Simulation summary

| compound | symmetry | case | method | remark | result |
|---|---|---|---|---|---|
| MgAu₅Ag₂ | I4/mmm | +1.5% biaxial strain in the (100) plane | EAM (force field) | - | E_strain 1.490 meV atom⁻¹; average in-plane stress (tensile positive) 0.855 GPa |
| Al13P2 | R-3m | - | r2SCAN | - | enthalpy of formation 0.14 eV per atom |
| NiTe₂O₆F₂ | P-3 | on the lattice of PtTe2O6F2 | rev-vdW-DF2 | - | calculated Eg 0.00 eV |
| Ta₂Ru₄CoNi | P4/mmm | -3% uniaxial strain along [001] | r2SCAN | doubtful | E_strain 6.214 meV atom⁻¹ |
| Hf₃Ru₄Zn | R-3m | - | PET-OMat-S (machine-learned potential) | - | G_Hill 78.32 GPa; E_VRH 206.3 GPa; C11 294.0 GPa; C12 133.0 GPa; C13 135.9 GPa; C33 293.2 GPa |
| SrHOCl | C2/m | - | optB88-vdW | - | enthalpy of formation -2.46 eV per atom |
| VOBr2 | Immm | spins ferromagnetic | HSE06+D3(BJ) | - | calculated Eg 1.12 eV |
| ordered Ga₀.₂₅Al₀.₇₅Sb₀.₂₅As₀.₇₅ | P3m1 | +2.4% biaxial strain in the (0001) plane | GFN1-xTB (tight binding) | - | average volume per atom 24.0 Å³/atom |